hexagonal MoHfN₂ in P6̄m2, biaxial ε_∥ = +1.5%, (0001) plane by PBE => density of electronic states g(E) within roughly 0.2 eV on either side of the Fermi level 0.626 states/eV per atom, average electron speed at the Fermi level 3.033 10⁵ m/s
AlB2-type NbB₂ in P6/mmm, 5 GPa by PBEsol => density of electronic states g(E) within roughly 0.2 eV on either side of the Fermi level 0.335 states/eV per atom, average electron speed at the Fermi level 8.302 10⁵ m/s
cubic AlNiFeRu in F4̄3m by LDA => density of electronic states g(E) within roughly 0.2 eV on either side of the Fermi level 0.958 states/eV per atom, average electron speed at the Fermi level 2.169 10⁵ m/s, spin polarisation in the vicinity of the Fermi level -58.30 %, largest local spin magnetic moment μ_spin 2.791 μB
cubic SnPtMgLi in F4̄3m by revPBE => density of electronic states g(E) within roughly 0.2 eV on either side of the Fermi level 0.280 states/eV per atom, average electron speed at the Fermi level 9.503 10⁵ m/s
CsCl-type RhMg in Pm-3m by RPBE => density of electronic states g(E) within roughly 0.2 eV on either side of the Fermi level 0.643 states/eV per atom, average electron speed at the Fermi level 5.848 10⁵ m/s
MoRe6Co in P-6m2, +3% biaxial strain in the (11-20) plane, other dimensions held by PBE (remark: doubtful: the average over energy may be far from the value at the Fermi level itself, and can even change the other way) => density of electronic states g(E) within roughly 0.2 eV on either side of the Fermi level 0.927 states/eV per atom
Ti2GeSi3 in C2 by PBEsol => density of electronic states g(E) within roughly 0.2 eV on either side of the Fermi level 0.361 states/eV per atom
rhombohedral MoNb in R3̄m by r2SCAN+SOC => density of electronic states g(E) within roughly 0.2 eV on either side of the Fermi level 0.855 states/eV per atom, average electron speed at the Fermi level 5.997 10⁵ m/s